Crystal & Space group & System & Theory & Remark & On-site force constant (stiffest axis, with all other atoms held) [eV/Å²] & On-site force constant (middle axis, with all other atoms held) [eV/Å²] & On-site force constant (softest axis, with all other atoms held) [eV/Å²] \\
\hline
ferroelectric orthorhombic HfO$_{2}$ & - & complex of a Sc dopant on a Hf site and a Si dopant on a Hf site, charge -2, C1 symmetry, atom: the defect's Si, with 3 O as neighbours & DFT (r2SCAN) & - & 30.0 & 27.6 & 18.7 \\
cubic In$_{2}$O$_{3}$ & - & complex of an Al dopant on an In site and a Si dopant on an In site, charge +1, C1 symmetry, atom: the defect's Si, with 4 O as neighbours & DFT (r2SCAN) & the structure may be metastable in r2SCAN; the defect has a further local mode, which wasn't calculated & 38.1 & 31.2 & 28.0 \\
α-GaN & - & S dopant on a N site, charge +1, C3v symmetry, atom: the defect's S, with 4 Ga as neighbours & DFT (r2SCAN) & - & 17.2 & 16.7 & 16.6 \\
alpha-Al2O3 & R-3c & Si on Al's site next to interstitial O, charge -3, C1 symmetry, atom: the defect's Si, with 4 O as neighbours & DFT (r2SCAN) & may depend on the cell's size and k-points & 33.2 & 27.5 & 23.2 \\
C-type Y$_{2}$O$_{3}$ & - & complex of an Al dopant on an Y site and a Ca dopant on an Y site, charge -1, C1 symmetry, atom: the defect's Al, with 4 O as neighbours & DFT (r2SCAN) & - & 19.6 & 16.9 & 16.0 \\
molybdenite (MoS$_{2}$) & P6$_{3}$/mmc & complex of a N dopant on a S site and an O dopant on a S site, 2H polytype, at the measured lattice, charge -1, C3v symmetry, atom: the defect's N, with 3 Mo and 1 O as neighbours & DFT (r2SCAN) & - & 19.2 & 14.1 & 13.9 \\
4H-SiC & P63mc & As on Si's site next to Cl on C's site, 4H polytype, charge -1, C1 but nearly Cs symmetry, atom: the defect's Cl, with 3 Si as neighbours & DFT (r2SCAN) & - & 13.7 & 7.88 & 7.04 \\
hafnon (HfSiO$_{4}$) & - & complex of a P dopant on a Si site and a vacancy on the Hf sublattice, charge -3, C2v symmetry, atom: the defect's P, with 4 O as neighbours & DFT (r2SCAN) & - & 79.9 & 64.8 & 46.6 \\
ordered Hf$_{0.5}$Zr$_{0.5}$O$_{2}$ & Pc & complex of a C dopant on an O site and a Sr dopant on a Hf site, polar orthorhombic phase, Hf and Zr in alternate (001) planes, charge -1, at a 3-fold site of O, C1 symmetry, atom: the defect's C, with 1 O, 2 Hf, 1 Zr and 1 Sr as neighbours & DFT (r2SCAN) & - & 25.2 & 21.6 & 7.04 \\
wurtzite BeO & P6$_{3}$mc & complex of a B dopant on a Be site and a F dopant on an O site, charge -1, C1 symmetry, atom: the defect's F, with 3 Be as neighbours & DFT (r2SCAN) & - & 17.6 & 14.5 & 8.07 \\
2H-WSe$_{2}$ & - & complex of a Cl dopant on a Se site and an O dopant on a Se site, 2H polytype, at the measured lattice, charge +1, C3v symmetry, atom: the defect's Cl, with 3 W and 1 O as neighbours & DFT (r2SCAN) & - & 11.5 & 7.91 & 7.79 \\
anatase TiO$_{2}$ & - & complex of an Al dopant on a Ti site and a N dopant on an O site, charge +4, C1 symmetry, atom: the defect's Al, with 5 O as neighbours & DFT (r2SCAN) & the structure may be metastable in r2SCAN & 32.2 & 22.2 & 18.7 \\
diamond cubic Si & - & complex of substitutional As and substitutional S, charge +1, C3v symmetry, atom: the defect's S, with 3 Si as neighbours & DFT (r2SCAN) & - & 11.6 & 11.4 & 2.77 \\
w-AlN & - & N on the Al site, charge +3, Cs symmetry, atom: the defect's N, with 3 N as neighbours & DFT (r2SCAN) & - & 46.6 & 38.8 & 23.5 \\
diamond-cubic Ge & - & complex of substitutional Si and F in an interstitial position, at the measured lattice, charge -1, C3v symmetry, atom: the defect's Si, with 1 F and 4 Ge as neighbours & DFT (r2SCAN) & the cell may be too small; may depend on the cell's size and k-points & 14.3 & 14.3 & 11.3 \\
zinc-blende AlAs & - & complex of a Be dopant on an Al site and a vacancy on the As sublattice, charge -1, Cs symmetry, atom: the defect's Be, with 3 As as neighbours & DFT (r2SCAN) & - & 9.28 & 9.17 & 2.82 \\